First-principles data

r²SCAN predicts that Sc2MgRh3 (P-3m1, #164) has a shortest Sc–Rh bond length of 2.70 Å and a shortest Mg–Rh bond length of 2.73 Å.
r²SCAN predicts that SrAg6Ga2 (P4/mmm, #123) has a shortest Ga–Ga bond length of 2.58 Å, a shortest Ag–Ga bond length of 2.63 Å, a shortest Ag–Ag bond length of 2.86 Å and a shortest Sr–Ga bond length of 3.40 Å.
r²SCAN gives Mg3MnS4 (P-43m) a shortest Mn–S bond length of 2.43 Å and a shortest Mg–S bond length of 2.45 Å.
r2SCAN+U gives Cu9O2(SeO3)4Cl6 (P1, #1) a shortest Se–O bond length of 1.70 Å, a shortest Cu–O bond length of 1.89 Å and a shortest Cu–Cl bond length of 2.22 Å.
r2SCAN+rVV10 predicts that C26H26BrN3O3 (P1, #1) has a shortest H–N bond length of 1.01 Å, a shortest C–H bond length of 1.08 Å, a shortest C–N bond length of 1.16 Å, a shortest C–O bond length of 1.22 Å, a shortest C–C bond length of 1.37 Å and a shortest C–Br bond length of 1.90 Å.
r2SCAN+rVV10 predicts that TaP4S5Cl5 (P-1, #2) has a shortest P–S bond length of 1.99 Å and a shortest Ta–Cl bond length of 2.28 Å.
r²SCAN gives Ni3Pt2Cu (C2/m, #12) a shortest Ni–Ni bond length of 2.46 Å, a shortest Ni–Pt bond length of 2.52 Å and a shortest Pt–Cu bond length of 2.58 Å.
r2SCAN+U predicts that CsVF5 (C2/c, #15) has a shortest V–F bond length of 1.81 Å and a shortest Cs–F bond length of 3.03 Å.
r²SCAN predicts that FeRu3Ir4 (C2/m, #12) has a shortest Ru–Ir bond length of 2.66 Å, a shortest Ru–Ru bond length of 2.66 Å and a shortest Fe–Ru bond length of 2.68 Å.
r²SCAN predicts that RbDyMo2O8 (P-3m1, #164) has a shortest Mo–O bond length of 1.72 Å, a shortest Dy–O bond length of 2.24 Å and a shortest Rb–O bond length of 3.03 Å.
r2SCAN+U gives LiCuP3O9 (P-1, #2) a shortest P–O bond length of 1.47 Å, a shortest Cu–O bond length of 1.93 Å and a shortest Li–O bond length of 1.97 Å.
r²SCAN gives Y2Sc3S4 (P-3m1, #164) a shortest Sc–S bond length of 2.60 Å and a shortest Y–S bond length of 2.72 Å.
r²SCAN predicts that Ho3Ir4Ge13 (Pm-3n, #223) has a shortest Ir–Ge bond length of 2.49 Å, a shortest Ge–Ge bond length of 2.59 Å and a shortest Ho–Ge bond length of 3.11 Å.
r²SCAN gives Sc3NpS6 (P21/m, #11) a shortest Sc–S bond length of 2.51 Å and a shortest Np–S bond length of 2.83 Å.
r²SCAN predicts that Cu2Au4Al (I4/mmm) has a shortest Au–Al bond length of 2.67 Å and a shortest Cu–Au bond length of 2.67 Å.
r2SCAN+rVV10 gives Rb2SnBr5Cl (I4mm, #107) a shortest Sn–Cl bond length of 2.46 Å, a shortest Sn–Br bond length of 2.61 Å and a shortest Rb–Br bond length of 3.71 Å.